First-principles data

## Ta2Be17 (No. 166)
DFT (r2SCAN) results
mean atomic volume: 8.8 Å³/atom

## CaSi(BO3)2 (No. 148)
DFT (r2SCAN) results
mean atomic volume: 9.4 Å³/atom

## ScZrGa2 (No. 109)
DFT (PBE) results
mean atomic volume: 19.7 Å³/atom

## KNiFeF6 (No. 47)
r2SCAN+U results
mean atomic volume: 13.7 Å³/atom